DFT results

1. MgYPd₅P₂ (P4/mmm): HSE06 (remark: doubtful: it includes the strain energy of another functional's geometry) heat of formation -1.05 eV/atom
2. PbZnO2 (P4mm): r2SCAN (remark: doubtful: it includes the strain energy of another functional's geometry) heat of formation -1.28 eV/atom
3. BiSbSSeTe (Pm): PET-OMat-S (machine-learned potential) (remark: doubtful: it includes the strain energy of another functional's geometry) heat of formation -0.25 eV/atom
4. InAlS₃ (Cmc2₁): PBEsol+D3(BJ) heat of formation -0.95 eV/atom
5. Ba₂Zn₂O₂SeTe (P3m1): PBEsol heat of formation -1.72 eV/atom
6. MoWPt6Cu4 (I4/mmm): LDA (remark: doubtful: it includes the strain energy of another functional's geometry) heat of formation -0.22 eV/atom
7. Hf₄Nb₃C₇ (C2/m): PET-MAD-S 1.6 (machine-learned potential) heat of formation -0.96 eV/atom
8. TiW₃ (Fm3̄m): LDA (remark: doubtful: it includes the strain energy of another functional's geometry) heat of formation -0.07 eV/atom
9. Sr2MgSb2 (Cmc21): r²SCAN+rVV10 (remark: doubtful: it includes the strain energy of another functional's geometry) heat of formation -1.11 eV/atom
10. MoAl₄ (I4/m): r²SCAN+SOC (remark: doubtful: it includes the strain energy of another functional's geometry) heat of formation -0.25 eV/atom
11. Ni₂Cu₇ (P6̄2m): optB86b-vdW (remark: doubtful: it includes the strain energy of another functional's geometry) heat of formation 0.06 eV/atom
12. MgZr (P4/nmm): r²SCAN+SOC (remark: doubtful: it includes the strain energy of another functional's geometry) heat of formation -0.03 eV/atom
13. SrCd6Zn4 (P-6m2): HSE06 heat of formation -0.12 eV/atom
14. RuRhAlSi (F-43m): vdW-DF3-opt1 (remark: doubtful: it includes the strain energy of another functional's geometry) heat of formation -0.78 eV/atom
15. Ta₃MoC₄ (Pm3̄m): LDA heat of formation -0.47 eV/atom
16. Sc2CuAl (P4/mmm): PBEsol heat of formation -0.37 eV/atom
17. Ba₂LuWO₆ (Fm3̄m): PBEsol heat of formation -2.97 eV/atom
18. PdCuZnAl (F4̄3m): PET-OMat-S (machine-learned potential) heat of formation -0.44 eV/atom
19. LaY₅As₆ (C2/m): HSE06 (remark: doubtful: it includes the strain energy of another functional's geometry) heat of formation -1.80 eV/atom
20. MnNi₃Zn₂ (P3̄m1): PBEsol heat of formation -0.17 eV/atom
21. Zr₂Ti₂As₄Te₃Se (C2): r2SCAN heat of formation -0.92 eV/atom
22. K2AuBr4 (P4/mmm): rSCAN heat of formation -1.31 eV/atom
23. Nb2Rh5Pt5 (C2/m): PET-MAD-S 1.6 (machine-learned potential) heat of formation -0.49 eV/atom
24. ordered In₀.₈Ga₀.₂ (P1̄): HSE06 heat of formation 0.03 eV/atom
25. Ti₂AlO₅ (Cmcm): SevenNet-0 (machine-learned potential) heat of formation -3.02 eV/atom
26. Y₃Lu₃Ru₄Ni₂ (I4/mmm): HSE06 heat of formation -0.51 eV/atom
27. Cu₄Ge₂SeS₅ (P1): HSE06 heat of formation -0.42 eV/atom
28. PbCdSnTe₃ (Imm2): BEEF-vdW (remark: doubtful: it includes the strain energy of another functional's geometry) heat of formation -0.32 eV/atom
29. ScHf2N3 (P-3m1): HSE06 (remark: doubtful: it includes the strain energy of another functional's geometry) heat of formation -1.92 eV/atom
30. Nb₈CN₄ (P4/mmm): PBEsol heat of formation -0.94 eV/atom
31. Mn6Al2GaB6 (C2/m): r2SCAN (remark: doubtful: it includes the strain energy of another functional's geometry) heat of formation -0.29 eV/atom
32. TiTa4Nb5 (P4/mmm): PET-OMat-S (machine-learned potential) heat of formation 0.02 eV/atom